{"compound": "Ag2AuSn", "space_group": "P3m1", "method": "LDA", "electronic DOS in a window of about ±0.4 eV centered on the Fermi energy [states/eV per atom]": 0.298}
{"compound": "L12 TaRh3", "method": "optB88-vdW", "electronic DOS in a window of about ±0.4 eV centered on the Fermi energy [states/eV per atom]": 0.612}
{"compound": "Ti3Sb", "space_group": "Cmcm", "method": "LDA", "electronic DOS in a window of about ±0.4 eV centered on the Fermi energy [states/eV per atom]": 1.159}
{"compound": "CdHfPd2", "space_group": "Fm-3m", "method": "PBEsol", "electronic DOS in a window of about ±0.4 eV centered on the Fermi energy [states/eV per atom]": 0.575}